chalcopyrite silver gallium sulfide (I-42d), (110) surface plane, t_film = 10.0 Å / PBE+D3(BJ) / E_vac − E_VBM: 5.9 eV
B2 PtAl (Pm-3m), (110) surface plane, t_film = 15.3 Å / SevenNet-l3i5 (machine-learned potential) / surface energy σ: 0.8 J m⁻²
orthorhombic CdSeO3 (cadmium selenite) (Pnma), Sb_Se, doped with 25% antimony / GGA-PBEsol / cell length a: 6.221 Å / unit cell dimension b: 8.115 Å / c lattice constant: 5.411 Å / avg. dopant–NN distance (3 neighbors): 1.938 Å / lattice volume change on a per-atom basis: 1.070 %
orthorhombic WMoO6 (Pmn2_1), nanosheet, 2L / GGA-PBE / electron affinity (EA): 7.8 eV